Simulation summary

Compound; Space group; Case; Theory; Remark; Result
the gas-phase ligand exchange RuHF4 + SiH4 → RuH2F3 + SiH3F; -; -; PBE0-D3(BJ)//ωB97X-D3(BJ); not checked against measurements; 298 K activation enthalpy along the spin-quartet route from the free reactants 38.9 kJ/mol
single interstitial Mg atom in a-Ta₃N₅; -; q = +2, mean over supercells; HSE06 on r2SCAN geometries; "not checked against measurements; a learned potential made the glass"; migration barrier over 10 Å from the lowest-energy site 3.15 eV
non-crystalline In–Ga–Zn oxide with [In]:[Ga]:[Zn] = 1:3:2; -; "Zn atom (with a share of the trapped electrons; neighbours O at 1.99, 2.00 and 2.11 Å; nearest metal Ga at 2.37 Å; 1.74 Å from the defect) at an O vacancy holding one H (charge -1; as H on metal; the missing O was bonded to 2 Ga and 1 Zn; nearest metals Ga at 1.6 Å, Zn at 1.7 Å, Ga at 1.9 Å, Ga at 2.9 Å and Zn at 3.4 Å)"; r2SCAN ΔSCF; "not checked against measurements; a learned potential made the glass; it may ionize in a larger cell; metals trap two of the electrons, and in HSE06 such forms are almost never as stable as charge +1; without the cell's charged background, about 0.2 eV higher per unit of positive charge"; Zn 2p core-level binding energy shift relative to the Zn average in the defect-free film -0.41 eV
fragmentation of adsorbed WO₂ into adsorbed WO and one oxygen adatom on the Si-terminated (112) face of tetragonal WSi₂ with silicon predeposited at an areal density of 16.9 atoms/nm²; -; surface cell area 1.24 nm²; RPBE//rev-vdW-DF2; "the layer has a lower arrangement that the search missed; the surface itself rearranges; the top lies below the separated reactants or products"; "TS energy vs. gas-phase reactant -3.67 eV; transition-state energy relative to that on the clean surface, both referenced to the gas phase -0.14 eV"
α-cristobalite SiO2(101) with 4.9 Si-CH3 per nm²; -; "C atom (in C5H8O2; bonded to 3 H and C; one of 2 alike) of reacted acetylacetone (enol) (turned into C6H11O2 (with CH3 from the slab, on Si)), coverage 0.61 per nm²"; HSE06 ΔSCF on r2SCAN+rVV10 geometries; "not checked against measurements; other products may be lower"; C 1s chemical shift relative to C bonded to 3 H and C in gas-phase Hacac, mean of 2 such atoms -1.59 eV
bulk GaP (F-43m) in which 1.56% of the phosphorus sites are occupied by selenium (impurity density 3.9×10²⁰ cm⁻³); -; periodic charge-neutral doping, pristine r2SCAN lattice constants, SOC not included; r2SCAN meta-GGA; the same calculation in HSE06 missed its lab check; "optical effective mass of the undoped host in the rigid-band approximation at the same electron concentration 0.396 mₑ; unscreened plasma frequency ħω_p (rigid-band model of the undoped host, same electron density) 1.16 eV"
palladium silicide; No. 189; substitutional Zr on the Si site (Zr_Si), lowest-energy inequivalent site; RPBE on r2SCAN geometries; not checked against measurements; defect formation energy of dissolved Zr, chemical potentials fixed by bulk Zr and bulk Si 0.43 eV
bulk GaAs (F-43m) in which 1.56% of the gallium sites are occupied by aluminum (impurity density 3.4×10²⁰ cm⁻³); -; periodically doped with neutral impurities, r2SCAN cell parameters from before doping; r2SCAN meta-GGA; -; "mean Δa/a0 (free cell) 0.002 %; (Δa/a)/N_dopant 0.06 Å3"